When SiH<sub>2</sub>Cl<sub>2</sub>/NbSi<sub>2</sub>(10-12) (Si termination, CH<sub>3</sub> precoverage 7.8 nm⁻²) (periodic surface cell of 1.53 square nanometres) is calculated with rev-vdW-DF2 (remark: the surface itself rearranges; it may split as it lands; may include a further rebuilding of the surface), the Cl-Si bond length of the adsorbed species is 2.06 Å and the Si-H bond length of the adsorbed species is 1.48 Å.
When SiCl<sub>4</sub> adsorbate on the Si-terminated (011) surface of PtSi (axis setting b < a < c) precovered with 5.7 Cl atoms per nm² (periodic surface cell of 1.58 square nanometres) is calculated with rev-vdW-DF2 (remark: the surface itself rearranges), the Cl-Si bond length of the adsorbed species is 2.04 Å.
We ran rev-vdW-DF2 on SiHCl<sub>3</sub>/Mo<sub>3</sub>Si(110) (Si termination, N(CH<sub>3</sub>)<sub>2</sub> precoverage 3.7 nm⁻²) (periodic surface cell of 1.35 square nanometres) (remark: the search may have missed a lower arrangement of the layer) and found that its Cl-Si bond length of the adsorbed species is 2.05 Å and its Si-H bond length of the adsorbed species is 1.48 Å.